Calculated properties

[TASK] W on Ga's site near the interface of amorphous Al2O3 on amorphous InGa3Zn2O8, 6.3 Å into the amorphous InGa3Zn2O8 from interface 1 (remark: one site in one model; shallow levels aren't counted; includes a wider rearrangement of the stack): stable charge state at the a-InGa3Zn2O8 VBM = 3 e, stable defect charge for the Fermi level at the bottom of the conduction band of amorphous InGa3Zn2O8 = 1 e
[HISS] a Ga vacancy with added H near the interface of amorphous HfO2 on amorphous InGa3Zn2O8, 3.0 Å into the amorphous InGa3Zn2O8 from interface 1 (remark: one site in one model; shallow levels aren't counted; the passivant doesn't stay bonded at the defect; the defect moves or rebonds away from this site; includes a wider rearrangement of the stack; its depth differs with its charge): stable charge state at the a-InGa3Zn2O8 VBM = 4 e, stable defect charge for the Fermi level at the bottom of the conduction band of amorphous InGa3Zn2O8 = -2 e